K4InBr2Cl3 (space group C2/m) / LDA (VWN) (remark: doubtful: it includes the strain energy of another functional's geometry) / mixing energy relative to K4InBr5 and K4InCl5 in the I4/m structure 6.507 meV per atom